Simulation summary

compound & space group & functional & result \\
\hline
rhombohedral N8 Sm5 Tb3 & R-3m & r2SCAN & hole effective mass m$_{h}$* in the (001) plane 0.45 m_0; hole effective mass along [001] 0.46 m_0 \\
MgNi3Al2 & P4/mmm & r2SCAN & hyperbolic window width 0.00 eV; average interband contribution to Im(ε) in the 800–2500 nm range 22 \\